Computed values

r²SCAN on HSE06 geometries predicts that O on As's site in zinc-blende GaAs [F-43m] (charge 0, spin 1/2, about C3v symmetry, nucleus: As with 4 Ga at 2.45 to 2.48 Å, 8.33 Å from the atom with the most spin, mean of 6 alike) (remark: this charge is never the stable one) has a ⁷⁵As nuclear quadrupole coupling constant of 12.7 MHz and an atomic spin population (Voronoi partitioning) of 0.003 electrons.